Simulation summary

Q: What does r2SCAN meta-GGA give for a neutral Ba vacancy in Ba13Au14Bi14 (P-3)?
A: The change of the net moment by a vacancy is 0.00 μB.

Q: What does r2SCAN meta-GGA give for neutral V_Se in triclinic Mo₄W₂LiNa₃Se₈ (P1̄)?
A: The change of the net moment by a vacancy is 0.00 μB.

Task: estimate the r2SCAN meta-GGA result for neutral V_S in rhombohedral AuAc₂Rb₃S₄ (R3̄m).
Answer: change of the net moment by a vacancy 0.00 μB

Task: estimate the r2SCAN meta-GGA result for neutral V_O in monoclinic IrYO₄ (P2₁/c).
Answer: change of the net moment by a vacancy 1.86 μB

Q: What does r2SCAN meta-GGA give for neutral V_S in monoclinic ScCu₂YS₄ (Pm)?
A: The change of the net moment by a vacancy is 0.00 μB.

Task: estimate the r2SCAN meta-GGA result for neutral V_N in orthorhombic CoBaN (Pnma).
Answer: change of the net moment by a vacancy 0.13 μB

Task: estimate the r²SCAN+rVV10 result for neutral V_Te in orthorhombic Bi₂Ba₅Te₂ (Cmcm).
Answer: change of the net moment by a vacancy 0.60 μB

Q: What does r2SCAN meta-GGA give for neutral V_O in orthorhombic Sc₂Zn₈Mg₂₉O₄₀ (Pmm2)?
A: The change of the net moment by a vacancy is 0.00 μB.

Task: estimate the r2SCAN meta-GGA result for neutral V_O in orthorhombic SnPdPr₂O₇ (Imma) (remark: 4f moments left out).
Answer: change of the net moment by a vacancy 0.00 μB

Task: estimate the r2SCAN meta-GGA result for a neutral C vacancy in HfV2C2 (R-3m).
Answer: change of the net moment by a vacancy 0.00 μB

Q: What does r2SCAN meta-GGA give for neutral V_N in orthorhombic Al₁₈AsN₁₇ (Fmm2)?
A: The change of the net moment by a vacancy is 1 μB.

Q: What does r²SCAN+U give for neutral V_Ni in monoclinic Ni₃₈TeO₄₀ (Cm)?
A: The change of the net moment by a vacancy is 2 μB.